Calculated properties

| formula | system | functional | remark | result |
|---|---|---|---|---|
| Si DB backed by three Si atoms near the Si(001)/HfO$_{2}$ interface | 0.7 Å into the Si from interface 2, the lower (001) face of Si against HfO2, total charge -1, reaction: Si-H + H in a bond of the channel → bare Si + H2 | r²SCAN + transition-state theory with a kT/h prefactor | one path at one site in one model; only one step of a longer route, starting from an intermediate; the same calculation in HSE06 missed its lab check | log10 of the ZPE-corrected forward rate constant in s⁻¹ at 125 °C 2.0; log10 of the ZPE-corrected forward rate constant in s⁻¹ at 400 °C 6.7 |
| O vacancy near the interface of SiO$_{2}$ on Si-strained Si$_{0.75}$Ge$_{0.25}$(110) | 0.1 Å into the Si0.75Ge0.25 from interface 1, total charge 0, reaction: Si-Si + H2O → Si-OH + H-Si | HISS + transition-state theory with a kT/h prefactor | one path at one site in one model; an end point may not be fully relaxed; not checked against measurements | log10 of the ZPE-corrected forward rate constant in s⁻¹ at 125 °C -6.0; log10 of the ZPE-corrected forward rate constant in s⁻¹ at 400 °C 1.9; log10 of the backward rate constant in s⁻¹, including ZPE correction, at 125 °C -14.9; log10 of the backward rate constant in s⁻¹, including ZPE correction, at 400 °C -3.3 |